## near-interface O interstitial at SiO2 on GaN(1-100), in amorphous SiO2, 0.7 Å from interface 1, coordinated by 2 Ga and 1 Si in charge state +2 and by 1 Ga and 1 Si in charge state -2
r2SCAN meta-GGA results
remark: one site in one model; the same calculation in HSE06 missed its lab check
effective correlation energy U (negative for negative-U behavior), charge state -1: 0.30 eV

## gas-phase oxidative addition IrCp + CH4 → IrH(CH3)Cp
PBE0-D3(BJ) on a saddle from the learned potential OrbMol-v2 results
remark: not checked against measurements; DFT didn't confirm this saddle; strong spin-orbit coupling is left out
Eel(TS) − Eel(separated reactants) for singlet step 1 of 2: 40.4 kJ mol⁻¹
transition-state electronic energy relative to the separated reactants, triplet path, step 1 of 2: 1.2 kJ mol⁻¹

## aqueous Ge-O scission with F⁻ as the etching species (Ge(SiH3)3-OH cluster for SiGe), 1 M etchant, 3 more waters treated explicitly, associative channel, distinct from the lowest-lying path found
ωB97M-V/C-PCM//B3LYP-D4 results
remark: this method missed its lab check; rough, as a constrained structure stands in for a saddle
Gibbs energy of activation at 25 °C taken as the largest increase from the reactants or any preceding minimum: 78.6 kJ mol⁻¹

## C6H6 on Ir(100)
r2SCAN+rVV10//rev-vdW-DF2 results
remark: the same calculation in rev-vdW-DF2 missed its lab check on binding energies
adsorption free energy in the harmonic approximation at 200 °C and 10 Pa: -2.29 eV
adsorption free energy in the harmonic approximation at 300 °C and 10 Pa: -2.03 eV
adsorption free energy in the harmonic approximation at 400 °C and 10 Pa: -1.76 eV

## reaction iPr-amd* → CH3CH(CH3)NCCH3* + CH3CH(CH3)N* on Al/Cu-terminated θ-CuAl2(101), iPr-amd: N,N'-diisopropylacetamidinate
harmonic transition-state theory on rev-vdW-DF2 results
remark: this method missed its lab check on barriers
log10(k1/s⁻¹), forward step, T = 200 °C: 0.2
log10(k1/s⁻¹), forward step, T = 300 °C: 2.2
log10(k1/s⁻¹), forward step, T = 400 °C: 3.6
common logarithm of the rate constant of the back reaction in s⁻¹ per site, at 300 °C and unit coverages: -2.0

## ditantalum nitride in #164, freestanding (0001) thin film (t = 1.47 nm), 9 atomic planes, both surfaces ending in Ta 1.26 Å above the adjacent N plane as cut
r2SCAN meta-GGA results
remark: not checked against measurements
excess energy with respect to bulk at 0 K: 0.351 eV atom⁻¹
energy relative to bulk, normalised to the nominal surface area (T = 0 K): 3.09 J m⁻²

## m-phase ZrO2 (P21/c) containing yttrium at 6.25% and vanadium at 6.25% of all cations, zero stress, one Zr28Y2V2O64 special quasirandom structure (SQS)
DFT (PBEsol) results
remark: not checked against measurements
ΔE relative to the polar Pca2_1 phase: -40.2 meV per formula unit

## initially bare NiAl(110), then modified (added Cl: 8.7 per nm²), recoil ejection of Cl from the surface, kick along the outward normal to the Cl atom, which has 1 Cl-Ni and 2 Cl-Al bonds to the surface and is outermost, 0.92 nm² cell at 0 K, one trajectory after a recoil of 3.829 eV
r2SCAN molecular dynamics results
remark: the fragment may still share charge with the slab where its flight was stopped
maximum attractive force on the departing Cl atom: 1.66 eV/Å
Cl rise at F_max: 0.67 Å
exit angle relative to the surface normal as the chlorine breaks free: 4 deg
lateral translational energy of Cl upon detachment from the surface: 0.00 eV
Ek(slab) when the Cl gets clear of the surface: 0.15 eV
Δr_max of the slab atoms as the ejected Cl comes clear: 0.15 Å

## SiO2(101) (α-cristobalite, 4.9 single silanols/nm²), band of the symmetric C-H stretch of CH3 bonded to C (4 modes per cell) at the reacting site after the step O-SiMe3* + [AlMe2(OiPr)]2 → O-Al2Me3(OiPr)2* + SiMe4 (earlier: SiMe3(NMe2) binds at O-H and loses NMe2 as HNMe2), computational cell 1.6 nm² in area
r2SCAN+rVV10 results
remark: the product may have lower forms
mean length of the bonds involved in the stretch: 1.094 Å
bond-parallel Cartesian force constant k∥ between the two bonded atoms: 29.8 eV/Å²

## α-gallium(III) nitride, Li_Ga–Mn_Ga center, charge 0, spin 1, about Cs symmetry, nucleus: N with 1 Mn at 1.71 Å, 2 Ga at 2.00 Å and 1 Li at 2.27 Å, 1.71 Å from the atom with the most spin
HSE06 hybrid DFT results
¹⁴N A-tensor eigenvalue of smallest magnitude: -0.57 MHz
¹⁴N principal hyperfine coupling constant (middle by magnitude): -2.32 MHz
A(¹⁴N) principal value (largest in magnitude): -8.13 MHz
part of the ¹⁴N hyperfine constant a_iso due to core-electron spin polarization: 2.50 MHz

## reaction HF + Sn(OH)3(OSiF3) → SiF4 + Sn(OH)4 in aqueous solution, 1 molar in pure water, molecules treated as undissociated, explicit solvent omitted
DLPNO-CCSD(T)/CBS//B3LYP-D4 plus ωB97M-V/SMD solvation results
remark: checked against only a few measurements; the continuum hydrates HF too weakly
ΔrG(25 °C): -12.8 kJ mol⁻¹

## V_O containing one H in amorphous Ga_1Sn_2Zn_4O_x, average over sites
DD-PBE0 results
remark: a learned potential made the glass; not checked against measurements; some of its traps are shallow in r2SCAN, and may ionise in a larger cell; at some sites another trap is over 1 eV lower
(+1/-1) level's depth below the conduction band minimum: 0.06 eV
Ec − E(+1/-1), both charge states taken after any downhill hop: -0.09 eV

## Mo in Im-3m, Ni-C pair (Ni on Mo's site and interstitial C), 108-site supercell, 3.59 Å apart, sharing 2 host neighbours, C beside 6 Mo
r2SCAN meta-GGA results
remark: not checked against measurements; the interaction reaches far, so further shells and periodic images may matter
pair binding energy (positive when binding is favorable): 0.129 eV

## wurtzite aluminum nitride in #186, O_N–Ti_Al center, charge 0, spin 1, about Cs symmetry, nucleus: Ti with 3 N at 2.06 to 2.14 Å and 1 O at 2.16 Å, part of the defect and with the most spin
DD-PBE0 on HSE06 geometries results
remark: not checked against measurements
⁴⁷Ti QCC: -11.5 MHz

## a-InGaZnO4 cooled at a rate of 270 × 10¹² K/s, O atom (neighbours Ga at 1.84 Å (which has 4 O), In at 2.10 Å (5 O), In at 2.13 Å (6 O)), no defects, quench #8, broadening = 1 eV, energy calibrated to expt. ZnO peak
r2SCAN with half a core hole results
remark: not checked against measurements; a learned potential made the glass
absolute height of the 1st of 2 peaks in the oxygen K-edge absorption spectrum: 1.03 Mb
maximum cross-section σ_max of O K-edge absorption peak 2 of 2: 0.88 Mb

## clean Ru(0001) surface, band of the antisymmetric C-H stretch of CH3 bonded to two Ru (one mode per cell) at the reacting site after the step AlMe3 → AlMe2* + Me*, computational cell 1.0 nm² in area
r2SCAN+rVV10 results
remark: the product may have lower forms
mean length of the bonds involved in the stretch: 1.097 Å
bond-parallel Cartesian force constant k∥ between the two bonded atoms: 29.1 eV/Å²